Simulation summary

Q: What does r2SCAN give for CsTlTaCl6 [P3m1] ((0001) plane strained biaxially by -1.5%)?
A: The volume is 28.5 Å³/atom.